Simulation summary

Compound  Space group  System  Theory  Remark  Result
Al1 Cu1 Zn2  -  thin film exposing the (100) face, roughly 9 angstroms thick, using the ordered phase's crystallographic axes, outermost aluminum atoms replaced by gold  DFT-PBEsol  -  average distance from each atom to its closest neighbor 2.587 angstrom; thickness excluding van der Waals radii 6.689 angstrom; distance from a substituent to the closest unsubstituted atom of the slab 2.622 angstrom
(100)-oriented Sb2 Sc2 Y1 Zr1 surface  I4mm, #107  film thickness 6.2 Å  HSE12s  -  vacuum work function 3.35 eV
TaPtS2Se2  P3m1  neutral Ta vacancy, 24-atom cell  DFT-HSE06  -  average DOS within approximately ±0.4 eV of the Fermi level 0.183 states/eV per atom
N1 O1 Zr3  R-3, #148  neutral interstitial zirconium (Zr_i), 30-atom cell, μi = μi(pure element)  DFT-PBEsol  -  E_form 5.17 eV
(100)-oriented Al1 Cu2 Ni1 surface  I4/mmm, #139  film thickness 5.3 Å  AM05  -  average DOS within approximately ±0.2 eV of the Fermi level 0.442 states/eV per atom
(110)-oriented Li1 Pb1 Rh1 Zr1 surface  F-43m, #216  film thickness 11.5 Å  DFT-r2SCAN  -  calculated energy gap 0.00 eV
Hf1 S4 W1  P2_1, #4  -  HSEsol  -  calculated energy gap 0.00 eV
L12 Pt3Sn  Pm-3m  Lu substituting for Sn, 1 in 8  DFT-r2SCAN  -  average DOS within approximately ±0.4 eV of the Fermi level 0.357 states/eV per atom
Al3 Ca3 Pt1 Sn2  P-62m, #189  -  r2SCAN+SOC  doubtful: it includes the strain energy of another functional's geometry  formation energy from the elements -0.73 eV per atom
(100)-oriented Ca1 Cu4 Mg2 surface  I4/mmm, #139  film thickness 6.6 Å  SG4  doubtful  average DOS within approximately ±0.2 eV of the Fermi level 0.504 states/eV per atom
Au4 Hf2 Sn4 Zr1  I-42m, #121  neutral zirconium-on-tin antisite defect (ZrSn) (site 1 of 2), 33-atom cell, μi = μi(pure element)  DFT-r2SCAN  -  E_form 2.00 eV
Ag1 Ba2 Sn4 Zn3  P-4m2, #115  neutral tin-on-zinc antisite defect (SnZn) (4-fold site), 30-atom cell, μi = μi(pure element)  DFT-HSE06  doubtful: it includes the strain energy of another functional's geometry  E_form 0.27 eV
Y4SeS7  P1  -  DFT-PBEsol  -  me* 0.39 m₀
Ca5Au2  P-1  -  r2SCAN+SOC  -  average DOS within approximately ±0.4 eV of the Fermi level 0.758 states/eV per atom
1T-SiTe2  -  cadmium substitutional on silicon (CdSi), substitution level 1/9  LDA (VWN)  doubtful  average DOS within approximately ±0.4 eV of the Fermi level 0.451 states/eV per atom
TaVSi  P4/nmm  -  LAK  -  calculated energy gap 0.00 eV
Fe5 Ga2 Mn5  C2/m, #12  molybdenum substitutional on iron (MoFe) (next to 3 Fe, 3 Ga and 6 Mn), 6.67% Mo substitution  DFT-PBEsol  doubtful  average DOS within approximately ±0.4 eV of the Fermi level 0.969 states/eV per atom; spin polarisation near the Fermi level 6.62 %; net spin magnetisation per cell 22.57 μ_B; maximum site-projected spin moment 1.846 μ_B
RhPt8Al2  C2/m  (001) surface, 17.7 Å film  DFT-r2SCAN  -  average DOS within approximately ±0.2 eV of the Fermi level 0.801 states/eV per atom
(101)-oriented In3 Sc2 Sr1 surface  P4/mmm, #123  film thickness 6.9 Å  DFT-r2SCAN  -  average distance from each atom to its closest neighbor 3.059 angstrom; slab thickness d between the centres of the outermost atoms 5.221 angstrom; minimum distance between any two atoms 2.938 angstrom
(110)-oriented Ir2 Sb2 Ta1 Y1 surface  Pmn2_1, #31  film thickness 12.0 Å  DFT-HSE06  -  EA 3.50 eV
(10-10)-oriented Au2 In6 Sn1 surface  P-3m1, #164  film thickness 8.0 Å  DFT-r2SCAN  doubtful  average DOS within approximately ±0.2 eV of the Fermi level 0.366 states/eV per atom
V3W3N4  P4mm  -  r2SCAN-L  -  average DOS within approximately ±0.4 eV of the Fermi level 0.502 states/eV per atom
TiTa5W6  Immm  -  vdW-DF3-opt2  -  calculated energy gap 0.00 eV
Cr1 Na2 Sc1 Se4  P2/m, #10  chlorine substitutional on selenium (ClSe) (next to 1 Cr, 3 Na and 2 Sc), substitution level 1/16  DFT-HSE06  -  calculated highest occupied to lowest unoccupied eigenvalue gap 1.268 eV; net spin magnetisation per cell 13 μ_B; maximum site-projected spin moment 3.724 μ_B
Nb1 O5 Ta1  C2, #5  neutral vacant niobium site (VNb), cell size N_atoms = 28  N12-SX  -  calculated max. energy gap near EF 3.265 eV; calculated highest occupied to lowest unoccupied eigenvalue gap 3.265 eV; net spin magnetisation per cell 1 μ_B; maximum site-projected spin moment 0.466 μ_B
Sr3In2As4  C2/m  -  DFT-PBEsol  -  lowest q = 0 optical phonon frequency ν_opt (minus sign if imaginary) 54.80 cm⁻¹
Au1 Ge1 Na1  Imm2, #44  neutral vacant gold site (VAu), cell size N_atoms = 24  MVS  -  average DOS within approximately ±0.4 eV of the Fermi level 0.265 states/eV per atom
okayamalite (Ca2B2SiO7)  -  (100) surface plane, film thickness 3.5 Å  optB88-vdW  -  ionization potential 6.18 eV
NbCo2Cu  Fm-3m  -  vdW-DF-cx  -  average DOS within approximately ±0.4 eV of the Fermi level 0.602 states/eV per atom
C5 Cr8 P3  C2, #5  -  DFT-PBEsol  -  formation energy from the elements 0.12 eV per atom
Ag12 Au1 Cu1  Cmmm, #65  -  EAM (force field)  -  polycrystalline transverse sound velocity 1.721 km/s; θD from elastic constants 225.6 K
CaLaIr  Pnma  -  rev-vdW-DF2  -  average DOS within approximately ±0.4 eV of the Fermi level 0.604 states/eV per atom